DFT results

At the r²SCAN+D3(BJ) level, a gallium dopant on a mercury site in tetragonal ordered Mg0.25Hg0.25Zn0.5Te in No. 82 (1/4 substitution) (remark: doubtful) shows a theoretical widest gap near the Fermi level of 0.932 eV.
At the HSE03 level, the (0001) surface of Fe3As in P63/mmc (10.5 Å film) shows a theoretical band gap of 0.00 eV.